First-principles data

| crystal | space group | method | volume [Å³/atom] |
|---|---|---|---|
| PtSn₂Hf₂Te₁₀ | P3m1 | rev-vdW-DF2 | 30.2 |